Within PET-OMat-S (machine-learned potential), EuMnO2 (space group R-3m) (remark: not the ground state) is found to have a min. optical phonon freq. at Γ (imag. as negative) of 93.27 cm-1.